RhCo2Al4 (R-3m) | DFT (PBEsol) | density of states within about 0.4 eV of the Fermi level: 0.579 states/eV per atom
ThNI, Br-on-I substitution (BrI) in a sheet, 12.5% Br | HISS+SOC | theoretical widest gap near the Fermi level: 4.262 eV | theoretical gap between filled and empty levels: 4.262 eV